Simulation summary

Task: estimate the HSE06 on r2SCAN+rVV10 geometries result for an unsupported 6-cation-layer (011) slab cleaved from ferroelectric o-ZrO₂ (Pca21) (polarization along c, 1 OH⁻ adsorbed on the positive surface and 1 H⁺ on the negative surface per 38 Å² cell) (remark: not checked against measurements; rough, as the bare film leaves this phase).
Answer: E(products) − E(reactants) per pair of charges put on the faces when the bare slab takes up H₂O -0.355 eV

Q: What does PBEsol on r2SCAN+rVV10 geometries give for an unsupported 2-cation-layer (001) slab cleaved from ferroelectric o-HfO₂ (Pca21) (polar axis along c, 2 H₂O adsorbed on each surface and 1 H⁺ transferred from the positive to the negative surface per 26 Å² cell) (remark: not checked against measurements; rough, as the bare film leaves this phase)?
A: The reaction energy ΔE_rxn for H₂O uptake (per cell, bare-film reference, negative if downhill) is -5.375 eV.